Calculated properties

[PBEsol] HgMg₂S₄Zn (R3m, No. 160): hole effective mass (harmonic mean over directions) = 0.425 mₑ
[PBEsol] La2LuAg (I4/mmm): D(E) averaged from about 0.2 eV below to about 0.2 eV above EF = 1.171 states/eV per atom
[rVV10] C8H2Cl4O4 (C2/m), at 3 GPa: volume = 12.4 A^3/atom
[PET-OMAD-S (machine-learned potential)] Bi₂O₆W (C2/m, No. 12), -1% biaxial strain in the (100) plane: total energy per atom referenced to zero strain = 2.261 meV atom⁻¹, direction-averaged in-plane stress σip (positive for tension) = -2.625 GPa